Computed values

r2SCAN+rVV10 with HSE06 band edges gives the AgInSe2(103) [I-42d]/SiSe2(110) [Ibam] heterointerface a VBO (AgInSe2 − SiSe2) of 0.82 eV and a CBO (AgInSe2 − SiSe2) of -0.96 eV.

r2SCAN+rVV10 with HSE06 band edges predicts that the AlGaAs2(112) [P-4m2] [zincblende (110)]/ZnGa2O4(110) [Fd-3m] heterointerface has a VBO (AlGaAs2 − ZnGa2O4) of 2.98 eV and a CBO (AlGaAs2 − ZnGa2O4) of 0.31 eV.

r2SCAN+rVV10 with HSE06 band edges predicts that the Sr2TiO4(001) [I4/mmm]/Sr2Ta2O7(010) [Cmcm] heterointerface has a VBO (Sr2TiO4 − Sr2Ta2O7) of 1.57 eV and a CBO (Sr2TiO4 − Sr2Ta2O7) of 0.74 eV.

r2SCAN+rVV10 with HSE06 band edges predicts that the YNiSb(100) [F-43m]/BaS(100) [Fm-3m] heterointerface has a VBO (YNiSb − BaS) of 2.91 eV and a CBO (YNiSb − BaS) of 0.25 eV.

r2SCAN+rVV10 with HSE06 band edges predicts that the SiO2(001) [P41212]/HfO2(001) [Pbca] heterointerface has a VBO (SiO2 − HfO2) of -0.18 eV and a CBO (SiO2 − HfO2) of 1.36 eV.

hybrid DFT (HSE06) predicts that the ZnSnAs2(110) [I-42d]/GaAs(110) [F-43m] heterointerface (remark: not checked against measurements) has a VBO (ZnSnAs2 − GaAs) of 0.11 eV and a CBO (ZnSnAs2 − GaAs) of -0.57 eV.

hybrid DFT (HSE06) predicts that the CuAlTe2(110) [I-42d]/InGaAs2(100) [P-4m2] [zincblende (110)] heterointerface (remark: not checked against measurements) has a VBO (CuAlTe2 − InGaAs2) of 0.01 eV and a CBO (CuAlTe2 − InGaAs2) of 1.53 eV.

hybrid DFT (HSE06) predicts that the InGaP2(100) [P-4m2] [zincblende (110)]/AgAlSe2(110) [I-42d] heterointerface, lattice match 2 (remark: this method missed its lab check) has a VBO (InGaP2 − AgAlSe2) of 0.79 eV and a CBO (InGaP2 − AgAlSe2) of 0.28 eV.